Computed values

- interstitial O atom in the vicinity of the a-Al2O3/a-InGaZnO4 interface, 2.3 Å inside amorphous Al2O3 from interface 1, 1×Al + 1×In + 1×O bonding in charge state +1, 2×Al + 1×In in charge state -2: r2SCAN (remark: one site in one model; includes a wider rearrangement of the stack; the defect moves or rebonds away from this site; not converged with the cell's size; its depth differs with its charge; the same calculation in HSE06 missed its lab check) effective electron correlation energy, U_eff, of the defect in charge state -1 0.10 eV